First-principles data

Within r2SCAN, Co₂HfAl (No. 225) is found to have a density ρ of 9.83 g/cm3, a signed distance to the hull of all other phases (positive above) of -82 meV/atom, a cohesive energy per atom of 5.42 eV per atom and a DOS at the Fermi level of 0.23 per eV per atom. Within r2SCAN, TlSnF₃ (No. 161) is found to have a magnetic moment of 0.00 μB per atom. Within r2SCAN, Pt₃Ti₂Ta₂O₁₂ (No. 201) is found to have a V/N of 11.4 Å³/atom. the Cu₂Zn₃SiS₆ (001) surface (No. 5) (slab: large) was studied in the study of adsorption in HSE06 (starting from r2SCAN's structures), where its energy of adsorption of CO from the Heyd–Scuseria–Ernzerhof (HSE06) functional equals -0.62 eV. Within HSE06, CALYO (No. 62) is found to have a calculated electronic band gap of 5.64 eV. KBa₃TaO₆ (No. 167) (elements: metals) was studied in r2SCAN, where its lowest antisite pair formation energy equals 0.73 eV. CuNi2ScTe8 (P-3m1) was studied in r2SCAN+rVV10, where its elastic shear modulus equals 23 GPa and its Young's modulus of elasticity equals 61 GPa. Ca₄Al₂Si₂O₁₁ (No. 5) was studied in r2SCAN, where its elastic shear modulus equals 89 GPa and its Young's modulus of elasticity equals 223 GPa.